{"compound": "HfSe2Te2W", "space_group": "P3m1", "method": "r²SCAN+rVV10", "remark": "without LO-TO splitting", "maximum zone-center phonon frequency (no LO-TO splitting) [cm^-1]": 259}
{"compound": "Al2InN5Sc2", "space_group": "R-3m", "system": "at 12 GPa", "method": "r²SCAN", "remark": "without LO-TO splitting", "maximum zone-center phonon frequency (no LO-TO splitting) [cm^-1]": 774}